CaFeP₂O₇ (space group P1̄), V(Fe)⁰ defect by r2SCAN+U => ΔM_tot per vacancy 2 μ_B